ordered Cd0.5Hg0.5Se (No. 156), (11-20) plane strained biaxially by -4.5% by GGA-PBEsol -> unit-cell edge length a 4.249 Å, unit cell dimension c 6.744 Å, mass density 7.080 g/cc, nearest-neighbor distance averaged over all atoms 2.610 Å, d_min(Se–first shell) 2.606 Å, longest center-to-vertex distance in the Se coordination polyhedron 2.659 Å